Q: What does r2SCAN + Boltzmann transport with a constant mean free path give for LaPd₂Ge₂ (I4/mmm) (r²SCAN geometry) (remark: this method missed its lab check)?
A: The ordinary Hall coefficient for B ∥ a and ωcτ ≪ 1 at 295 K (RH < 0 for electrons) is 1.81 ×10⁻¹⁰ m³/C, the low-field ordinary RH (295 K, H ∥ c) is -1.37 ×10⁻¹⁰ m³/C and the direction-averaged initial slope dρ_H/dB of the ordinary Hall resistivity at 295 K (negative if electron-like) is 0.747 ×10⁻¹⁰ m³/C.